Simulation summary

According to HSE06 (relaxed in HSE06), one added water molecule (whole or as two hydroxyls) in amorphous Ga-Zn oxide (Ga:Zn = 2:1) (at a site beside a void where it rests at charge 0 as two hydroxyls, with O bonded to Ga at 1.87 Å, Zn at 2.12 Å, and O bonded to Ga at 1.92 Å, Zn at 2.05 Å, Zn at 2.16 Å, Fermi level at the conduction band minimum, against water vapour) (remark: a learned potential made the glass; not checked against measurements, and a related check on crystals missed; without dispersion; one site in one model; includes a lasting rearrangement of the glass) has a formation energy in charge state 0 of -0.82 eV.
According to harmonic transition-state theory on optB88-vdW//rev-vdW-DF2, the surface reaction SiClF3* → SiF3* + Cl* on the Ni-terminated δ-Ni2Si(100) surface (axes b < a < c) (remark: the same calculation in rev-vdW-DF2 missed its lab check on barriers) has a log10 of the forward rate coefficient in s⁻¹ at 200 °C of 8.3, a log10 of the forward rate coefficient in s⁻¹ at 300 °C of 9.0, a log10 of the forward rate coefficient in s⁻¹ at 400 °C of 9.5, a log₁₀(k_−1/s⁻¹), reverse step, per site with θ = 1 for each reacting adsorbate, T = 300 °C of 1.6 and a log10 of the reaction probability per gas-surface collision at 300 °C of -2.5.
At the transition-state theory on HSE06-D3(BJ)//r2SCAN+rVV10 with a ωB97M-V cluster correction level, the etch step (*Si)(*SiH)2SiH + H2O(g) → (*Si)(*SiH)2Si(OH) + H2(g) (H2O replacing H) on H-terminated Si(110) (one H per surface Si atom) (periodic slab with a lateral area of 1.25 nm²) (remark: r2SCAN+rVV10 missed its lab check on barriers) shows a log10 of the reaction rate per free site in s⁻¹ from the gas phase at 1 Torr and 25 °C of -23.3, a log10 of the reaction rate per free site in s⁻¹ from the gas phase at 1 Torr and 250 °C of -12.4, a log10 of the reaction rate per free site in s⁻¹ from the gas phase at 1 Torr and 600 °C of -6.4 and a log10(k/s⁻¹) for barrier crossing from the adsorbed state at 25 °C of -17.0.
According to LC-ωPBE-D3(BJ)/SMD//B3LYP-D4, the aqueous oxidation of the Si-Si bond of Si(SiH3)2(OH)-SiH3 (a cluster model of silicon) by H2O2 (1 further explicit water, etchant at 1 mol/L, multistep oxidation) (remark: this method missed its lab check) has a relative Gibbs energy of the pre-reactive complex (25 °C, separated reactants as zero) of 30.3 kJ mol⁻¹, a G(TS1) − ΣG(isolated reactants) at 25 °C (Si–O bond formation and 2 H transfers) of 126.5 kJ mol⁻¹, a free energy of the adduct intermediate relative to the isolated reactants at 25 °C of 113.0 kJ mol⁻¹, a ΔG(isolated reactants → TS2) at 25 °C (Si-O formation, Si-Si and O-O cleavage and 2 H transfers in TS2) of 142.6 kJ mol⁻¹ and a Gibbs free energy change from the separated reactants to the product complex at 25 °C of -487.8 kJ mol⁻¹.
According to RPBE//rev-vdW-DF2, adsorbed SiCl2 on Si-terminated CoSi2(111) (remark: the same calculation in rev-vdW-DF2 missed its lab check on binding energies) has a harmonic Gibbs free energy of adsorption at 10 Pa and 200 °C of -0.28 eV, a harmonic Gibbs free energy of adsorption at 10 Pa and 300 °C of -0.03 eV and a harmonic Gibbs free energy of adsorption at 10 Pa and 400 °C of 0.23 eV.
At the B2GP-PLYP-D3(BJ)//ωB97X-D3(BJ) level, the gas-phase ion-pair formation e⁻ + TaOCl → TaO⁺ + Cl⁻ + e⁻ (remark: not checked against measurements; a ground state's spin is unsure; lacks the spin-orbit correction) shows a thermochemical threshold at 0 K of 8.79 eV.
At the scalar-relativistic r2SCAN level, an isolated neutral Si–P atom pair (most stable electronic state found, plus sign indicates excess positive charge on the P side) shows a net electric dipole at a pair distance of 0.9 Å of 0.05 D, a net electric dipole at a pair distance of 1 Å of 0.03 D, a net electric dipole at a pair distance of 1.1 Å of -0.11 D, a net electric dipole at a pair distance of 1.2 Å of -0.33 D, a net electric dipole at a pair distance of 1.3 Å of -0.58 D and a net electric dipole at a pair distance of 1.4 Å of -0.80 D.
At the r2SCAN+rVV10//rev-vdW-DF2 level, the reaction COOH* → CO* + OH* on Si-terminated IrSi(011) (axes b < a < c) (remark: not checked against measurements) shows a ΔE of reaction with adsorbates at infinite separation of -0.72 eV.
According to LC-ωPBE-D3(BJ)/SMD//B3LYP-D4 with no outer waters and a literature proton hydration energy, the solution-phase equilibrium [Sr(OH)(H2O)7]⁺ ⇄ [Sr(OH)2(H2O)6] + H⁺ (solvent: water) (remark: the same calculation in ωB97M-V/SMD missed its lab check; the method's mean absolute error on like measurements is 4.1 log units) has a pKa (25 °C) of 18.5.
At the PBEsol on r2SCAN+rVV10 geometries level, tetragonal (P4mm) KNbO3(001) sandwiched between NiO2-terminated LaNiO3(001) electrodes under short-circuit conditions (monodomain ferroelectric of 17 cation planes with KO terminations, cubic-perovskite-type LaNiO3 epitaxially strained to it, atomically sharp interfaces) (remark: not checked against measurements; sensitive to spin; carriers spilled into the film in r2SCAN+rVV10, so barriers and fields reflect a pinned band edge, not the interface) shows an E_⊥ in the film (normal to the film plane, negative if opposing P) of -1.9 MV/cm.
According to r2SCAN + transition-state theory with a kT/h prefactor, near-interface V_N, SiO2 on the polar faces of GaN (1.3 Å into the GaN from interface 1, the Ga face, (0001), of GaN against SiO2, total charge +1, reaction: the N vacancy + H2 → 2 H on its cations) (remark: one path at one site in one model; not checked against measurements) has a log10 k_f (k_f in s⁻¹, ZPE-corrected) at 125 °C of -2.8, a log10 k_f (k_f in s⁻¹, ZPE-corrected) at 400 °C of 3.9, a decadic logarithm of the ZPVE-corrected rate constant of the reverse reaction in s⁻¹ at 125 °C of -10.8 and a decadic logarithm of the ZPVE-corrected rate constant of the reverse reaction in s⁻¹ at 400 °C of -0.9.
At the transition-state theory with Eckart tunneling on ωB97M-V//ωB97X-D3(BJ) level, the gas-phase oxidative addition WCp2 + NH3 → WH(NH2)Cp2 (remark: this method missed its lab check on rates; needs a change of spin, so may be far slower; may be far slower at low pressure; strong spin-orbit coupling is left out) shows a log10 k_HPL (singlet pathway, T = 100 °C, k in cm³/molecule/s) of -20.0, a log10 k_HPL (singlet pathway, T = 200 °C, k in cm³/molecule/s) of -18.8, a log10 k_HPL (singlet pathway, T = 300 °C, k in cm³/molecule/s) of -18.0 and a log10 k_HPL (singlet pathway, T = 400 °C, k in cm³/molecule/s) of -17.3.
According to LAK on r2SCAN geometries, the nearest metal to an H on metal at an O vacancy holding one H (charge +1) in amorphous In-Ga-Zn-O (In:Ga:Zn = 3:2:1) (remark: such values missed their lab check, which had only other elements; a learned potential made the glass; some sites include a lasting rearrangement of the glass) has a ¹¹⁵In C_Q magnitude (mean of 5 In sites) of 205 MHz, a minimum magnitude of the ¹¹⁵In quadrupolar coupling constant C_Q over 5 In sites of 79 MHz, a ¹¹⁵In C_Q magnitude (max. of 5 In sites) of 340 MHz and a variability (1 SD) in the magnitude of the ¹¹⁵In QCC (C_Q) across 5 In-occupied sites of 105 MHz.
According to r2SCAN+rVV10//rev-vdW-DF2, the reaction TaNCl* + H* → TaN* + HCl* on N-terminated ε-TaN(10-11) (remark: the same calculation in rev-vdW-DF2 missed its lab check; only an estimate, as no saddle converged; a reactant or product has no intact minimum) has an activation energy E_a (reference: reactants adsorbed separately) of 3.60 eV.
At the r2SCAN level, a Cl interstitial (Cl_i) in NiSi in Pnma (Cl_Si plus the kicked-out Si atom, p_HCl = p_H2 = 1 bar, competing compounds not considered) (remark: not checked against measurements; the small cell strains the interstitial, raising its energy) shows a log₁₀ solubility of Cl (Cl/host atomic ratio) at 100 °C of -81.1, a log₁₀ solubility of Cl (Cl/host atomic ratio) at 400 °C of -47.1 and a log₁₀ solubility of Cl (Cl/host atomic ratio) at 800 °C of -31.3.
According to RPBE on r2SCAN geometries, amorphous WN with one W atom replaced by Li (mean value over the sites sampled) (remark: not checked against measurements; a learned potential made the glass) has a substitutional defect formation energy (bulk Li and bulk W reservoirs) of -1.00 eV.
According to LAK on r2SCAN geometries, an In atom (bonded to 6 O; 3.60 Å from the defect) at an O vacancy (charge +2; the missing O was bonded to 3 In; nearest metals In at 2.2 Å, In at 2.3 Å, In at 2.3 Å, In at 3.6 Å and In at 3.6 Å) in amorphous In-Ga mixed oxide with a molar In-to-Ga ratio of 3:1 (remark: such values missed their lab check, which had only other elements; a learned potential made the glass) has a ¹¹⁵In quadrupolar coupling constant C_Q of 182 MHz.
At the transition-state theory on r2SCAN+rVV10 level, the reaction Mo(C6H6)2 → C12H11Mo* + H* (by C-H scission) at a full inhibitor layer of acetylacetone (enol) (bound by Hacac → C5H7O2* + ½ H2; 2.7 per nm²) on bare W(110) (1.48 nm² cell, gas at 10 Pa) (remark: not checked against measurements; a structure isn't fully relaxed; assumes that the H is carried off; from a constrained structure, not a true saddle; the top may be a constrained point on the way into the layer; with estimated vibrations) shows a log10 of the site-normalised net rate (s⁻¹) at 150 °C, parallel reactions not considered of -30.9, a log10 of the site-normalised net rate (s⁻¹) at 250 °C, parallel reactions not considered of -25.3 and a log10 of the site-normalised net rate (s⁻¹) at 350 °C, parallel reactions not considered of -21.5.
At the r2SCAN on r2SCAN+rVV10 geometries level, a C atom (in C9H24N3Zr; bonded to 3 H and N; C-N 1.44 Å; one of 2 alike) of reacted Zr(NEtMe)4 (split into C9H24N3Zr (on O and Si) and C3H8N (on Si)) on SiO2 (amorphous, dried, strained and exposed Si, free OH: 1.4/nm²) (surface coverage 0.69 nm⁻²) (remark: one small patch, and a learned potential made the glass; the surface is metastable, as it has a lower form; other products may be lower) shows an initial-state Bader charge of C (no core hole) of 0.48 e, a q_Bader(C) with the core hole (hole charge included) of -0.73 e, a Bader electrons gained by the adsorbate upon core-hole creation (overestimates the charge transfer) of 0.13 and a peak-to-peak variation of the initial-state carbon 1s shift among like atoms of 0.33 eV.
At the r2SCAN level, polar orthorhombic (Pca21) ZrO2 with Mg on 3.12% of the cation sites and compensating vacancies on 1.56% of the O sites (stress-free, one quasi-random Zr31MgO63 cell, single domain, axis 1 the long one and 3 along the polarization as counted from fluorite) (remark: not checked against measurements) shows a 33 component of the piezoelectric strain tensor d of -1.5 pm/V, a 31 component of the piezoelectric strain tensor d of -3.8 pm/V, a 32 component of the piezoelectric strain tensor d of -3.2 pm/V, a 15 component of the piezoelectric strain tensor d of -4.0 pm/V, a 24 component of the piezoelectric strain tensor d of 8.9 pm/V and an effective thin-film piezoelectric constant d33,f, clamped in plane, along c of -3.51 pm/V.
At the r2SCAN+rVV10//rev-vdW-DF2 level, solid Hf(C9H18NO)3(NMe2) (C9H18NO has SMILES CC(C)(C)N=C([O-])C(C)(C)C) (molecular crystal, space group P21/c, 4 formula units per primitive cell, hypothetical packing copied from the Zr analogue, an ordered model of a disordered crystal) (remark: the same calculation in rev-vdW-DF2 missed its lab check on differences between like compounds) shows an electronic energy change on sublimation (no vibrational terms) of 162.1 kJ mol⁻¹ and a sublimation enthalpy at 298 K from the static energy with a −2RT correction of 157.2 kJ mol⁻¹.
According to r2SCAN+rVV10, initially bare Ge(100), with buckled dimers (p(2×2)), after adsorbing 7.8 F per nm² (1.28 nm² cell) (remark: a rebuilt layer, which a real surface needn't reach; from a provisional projection) has a F-Ge ICOHP (avg.), added F attached to 1 Ge of -7.32 eV and a mean ICOBI per F–Ge bond, added F with 1 Ge neighbours of 0.72.
According to LAK on r2SCAN geometries, an O atom (bonded to 4 In at 2.15 to 2.35 Å) in amorphous In-Ga-Zn-O (In:Ga:Zn = 2:1:2) (defect-free, melt-quenched sample 3) (remark: such values missed their lab check; a learned potential made the glass) has a ¹⁷O quadrupole coupling C_Q (eQV_zz/h) of -2.96 MHz.
According to r2SCAN, a twofold-coordinated N with a dangling bond (bonded to two Si) near Si3N4/Al0.25Ga0.75N interfaces on polar Al0.25Ga0.75N faces (1.8 Å into the amorphous Si3N4 from interface 2, the N face, (000-1), of Al0.25Ga0.75N against Si3N4, total charge 0, reaction: among the atoms of N• + H2, a step that breaks N-H and N-H and forms N-Si, N-H and Si-H) (remark: one path at one site in one model; the products have a lower arrangement; not checked against measurements) has an energy of the reaction-path end point relative to the neutral dangling bond and H2 at infinite separation of -0.21 eV.
According to r2SCAN + spin-orbit coupling, Ta2CrB2 in P4/mbm (r2SCAN-optimized geometry) has an average carrier speed at the Fermi level of 3.40 ×10⁵ m/s.
According to ωB97M-V//r2SCAN+rVV10, the reaction Hf(NEtMe)4 → HfC12H32N4(H)* (in which the surface's O-H bond parts, with what it took from the surface in brackets; Hf(NEtMe)4 = tetrakis(ethylmethylamido)hafnium) at a full inhibitor layer of butylphosphonic acid (bound by BuPO3H2 + OH* → PC4H10O3* + H2O; 3.3 per nm²), less one molecule per cell, on a-HfO2 slab with 6.7 surface OH per nm² (lateral cell area: 1.19 nm²) (remark: not checked against measurements; from a constrained structure, not a true saddle; one patch of a glass that a learned potential made) has an E_TS relative to the separated reactants of -1.55 eV and a change in transition-state energy on inhibition, inhibited minus uninhibited, most favourable site on each surface of 0.10 eV.
At the HSE06 level, AuTe2Cl in Cmcm (at the r2SCAN equilibrium geometry, lattice constants ordered a < c < b) (remark: without dispersion, so weakly bound layers or chains may lie too far apart; its Fermi surface is small, so slight doping could change this greatly) shows a G/A (ballistic) across (111) of 0.0183 ×10¹⁵ S/m².
At the r2SCAN+rVV10//rev-vdW-DF2 level, the reaction Al(N(CH3)2)(EtCp)* → Al(EtCp)* + N(CH3)2* on Al/Co-terminated CoAl(110) (remark: this method puts whole depositions too far uphill; the slab's lower magnetic state isn't used) shows a ΔE of reaction with adsorbates at infinite separation of 0.14 eV.
According to B2GP-PLYP-D3(BJ)//ωB97X-D3(BJ), the gas-phase dissociative ionization e⁻ + Mo(EtCp)(CO)2(NO) → Mo(EtCp)(CO)2 + NO⁺ + 2 e⁻ (remark: not checked against measurements) has a thermochemical threshold at 0 K of 13.34 eV.
According to ωB97M-V//PBE0-D3(BJ), the gas-phase reaction GeCl3(NEtMe) → GeCl3 + NEtMe (remark: not checked against measurements) has a bond dissociation enthalpy (BDE) at 298 K of 296.1 kJ mol⁻¹, a ΔG_rxn at 298 K and 1 bar of 239 kJ mol⁻¹, a ΔG_rxn at 500 K and 1 bar of 199 kJ mol⁻¹ and a ΔG_rxn at 700 K and 1 bar of 159 kJ mol⁻¹.
According to r2SCAN+rVV10, MoO2Br2 adsorbed on a full inhibitor layer of acetic acid (bound by AcOH + NH2* → C2H3O2* + NH3; 4.3 per nm²) on NH2/NH-terminated amorphous Si3N4 (4.3 NH2/nm², 4.3 NH/nm²) (lateral cell area: 1.16 nm²) (remark: not checked against measurements; one patch of a glass that a learned potential made; the slab has a lower form) has an adsorption energy of the intact molecule, negative when bound of -0.98 eV.
According to B2GP-PLYP-D3(BJ)//ωB97X-D3(BJ), the Br-loss channel forming IrCl3⁻ in DEA to gaseous IrCl3Br (remark: not checked against measurements; includes a large, rough spin-orbit shift; a ground state's spin is unsure) has a thermochemical threshold at 0 K of -1.53 eV.